an isolated pair of neutral Zn and Sb atoms, lowest electronic state found, head-on collision, by centre-of-mass energy by scalar-relativistic PBE0 (remark: not checked against measurements) → minimum internuclear distance at a collision energy of 1 eV 2.096 Å, minimum internuclear distance at a collision energy of 3 eV 1.897 Å, minimum internuclear distance at a collision energy of 10 eV 1.640 Å, minimum internuclear distance at a collision energy of 30 eV 1.384 Å, minimum internuclear distance at a collision energy of 100 eV 1.111 Å, minimum internuclear distance at a collision energy of 300 eV 0.881 Å
a regular O atom near the interface of amorphous HfO2 on amorphous In3GaZn2O8, 1.7 Å into the amorphous In3GaZn2O8 from interface 1, total charge +1, reaction: O-H → H on another O, sought towards the channel's middle by r2SCAN meta-GGA (remark: one path at one site in one model; not checked against measurements) → energy barrier from the initial state to the transition state 0.79 eV
amorphous multicomponent oxide with In, Ga and Zn cations in a mole ratio of 1:4:1, O atom (neighbours Ga at 1.85 Å (which has 4 O), Ga at 1.86 Å (4 O), Ga at 1.97 Å (5 O)), defect-free, quenched sample 2 by HSE06 ΔSCF on r²SCAN geometries (remark: not checked against measurements; a learned potential made the glass) → ΔBE(O 1s) relative to the O mean in the defect-free film 0.19 eV
Ag at the Σ7 (21-30)[0001] symmetric tilt grain boundary in hcp Ru, substituting for Ru, 1.64 solute atoms per nm² by r2SCAN meta-GGA → shortest Ag-Ru contact 2.72 Å, silver solute charge by Bader partitioning -0.02 e, GB expansion along the plane normal, referenced to the clean GB 0.06 Å
WSi2 (space group I4/mmm), neutral W vacancy by optB86b-vdW on r²SCAN geometries (remark: not checked against measurements; may not be converged with the cell's size) → formation energy with μ_W = E$_{bulk}$(W) 2.93 eV
a-InGaZnO$_4$, Ga atom (bonded to 4 O; to 5 O without the defect; 2.49 Å from the defect) at an O vacancy holding two H (charge 0; as two H on metals; the missing O was bonded to 2 Ga and 1 Zn; nearest metals Ga at 1.9 Å, Zn at 2.1 Å, Ga at 2.5 Å, Ga at 3.1 Å and Zn at 3.4 Å) by r2SCAN meta-GGA (remark: such values missed their lab check; a learned potential made the glass) → C_Q (e²qQ/h) of ⁷¹Ga 9.8 MHz, asymmetry η$_Q$ of the quadrupole coupling tensor 0.61
zb-ZnO:Mg with Mg on 58.3% of cation sites, stress-free, one quasi-random Mg28Zn20O48 cell by r²SCAN+rVV10 (remark: not checked against measurements) → energy referenced to the wurtzite polymorph 40.7 meV per formula unit
[VOF$_3$(H$_2$O)$_2$](aq) + HF(aq) = [VOF$_3$(HF)(H$_2$O)](aq) + H$_2$O by ωB97M-V/C-PCM//B3LYP-D4 with no outer waters (remark: not checked against measurements, and ωB97M-V/SMD's mean absolute error on binding constants is 8.1 log units) → log K at 25 °C -3.8
Cl substituting for Al at the metastable form of the coincidence interface of Al3Sc(111) with N-terminated wurtzite AlN(000-1), one solute atom per 1.16 nm², matched at 4:13 surface cells, rotated by 13.9°, AlN strained by 3.2% and 3.2% by r2SCAN meta-GGA (remark: not checked against measurements; an idealized interface, with no sites tried inside the AlN; the clean interface may be only metastable; the solute relaxes over 1 Å off that site) → energy change on moving the solute from a substitutional site in bulk Al$_3$Sc to the most stable segregation site -2.52 eV
N dangling bond (back-bonded to two Si atoms) with added H near the Si$_2$N$_2$O/Si(001) interface, 4.7 Å into the amorphous Si2N2O from interface 2 by HISS (remark: one site in one model; shallow levels aren't counted; a lower structure may be missing) → Fermi-level-independent charge state within the band gap of Si 0.00 e
aniline adsorbed on bare rutile TiO2(110), coverage 0.87 per nm², intact by r²SCAN+rVV10 (remark: depends on the slab's thickness) → adsorption energy E$_{ads}$ (negative = exothermic) -1.77 eV
CH$_3$C(CH)N* fragmentation step giving CH$_3$CN* + CH* on an W(110) slab by optB88-vdW//rev-vdW-DF2 (remark: not checked against measurements) → energy of reaction with all species adsorbed separately -0.84 eV